DFT results

| compound | space group | method | result |
|---|---|---|---|
| Ru2P | Pnma | DFT (r2SCAN) | electron occupation of the 4d subshell per ruthenium atom 7.2; normalized first moment of the occupied Ru 4d projected density of states about EF -3.10 eV; electron occupation of the 3p subshell per phosphorus atom 3.3; normalized first moment of the occupied P 3p projected density of states about EF -5.91 eV |
| Ag5Al3 | P-1 | DFT (r2SCAN) | electron occupation of the 4d subshell per silver atom 9.8; normalized first moment of the occupied Ag 4d projected density of states about EF -5.56 eV; electron occupation of the 3p subshell per aluminum atom 2.5; normalized first moment of the occupied Al 3p projected density of states about EF -3.98 eV |
| Au3GaSi | Cmcm | DFT (r2SCAN) | electron occupation of the 3p subshell per silicon atom 3.0; normalized first moment of the occupied Si 3p projected density of states about EF -3.54 eV |
| YZr2Pb | Cmcm | DFT (r2SCAN) | electron occupation of the 4d subshell per yttrium atom 1.9; normalized first moment of the occupied Y 4d projected density of states about EF -1.85 eV; electron occupation of the 4d subshell per zirconium atom 3.0; normalized first moment of the occupied Zr 4d projected density of states about EF -1.34 eV; electron occupation of the 6s subshell per lead atom 1.5; normalized first moment of the occupied Pb 6s projected density of states about EF -8.97 eV |